First-principles data

At the r2SCAN shifted to the HSE06 gap level, Ra2GeF8 in C2/m shows a direct absorption onset at α = 1 μm⁻¹ of 8.26 eV, a calculated absorption onset energy minus bandgap of 0.27 eV, a direct absorption onset at α = 10 μm⁻¹ of 9.28 eV, an α_dir(589 nm) of 0.00 per μm and a limiting efficiency of a 0.5-micrometre-thick solar cell based on the direct absorption spectrum of 0.0 %.
According to r2SCAN shifted to the HSE06 gap, silver titanium phosphate in R-3c has a direct absorption onset at α = 1 μm⁻¹ of 3.79 eV, a calculated absorption onset energy minus bandgap of 0.06 eV, a direct absorption onset at α = 10 μm⁻¹ of 4.04 eV, an α_dir(589 nm) of 0.00 per μm and a limiting efficiency of a 0.5-micrometre-thick solar cell based on the direct absorption spectrum of 0.3 %.
At the r2SCAN shifted to the HSE06 gap level, HoAcO3 in Pnma (remark: 4f levels left out) shows a direct absorption onset at α = 1 μm⁻¹ of 5.99 eV, a calculated absorption onset energy minus bandgap of 0.17 eV, a direct absorption onset at α = 10 μm⁻¹ of 6.60 eV, an α_dir(589 nm) of 0.00 per μm and a limiting efficiency of a 0.5-micrometre-thick solar cell based on the direct absorption spectrum of 0.0 %.
At the r2SCAN+U shifted to the HSE06 gap level, ZnCoF5 in P-1 shows a direct absorption onset at α = 1 μm⁻¹ of 4.17 eV, a calculated absorption onset energy minus bandgap of 0.48 eV, a direct absorption onset at α = 10 μm⁻¹ of 4.83 eV, an α_dir(589 nm) of 0.00 per μm and a limiting efficiency of a 0.5-micrometre-thick solar cell based on the direct absorption spectrum of 0.0 %.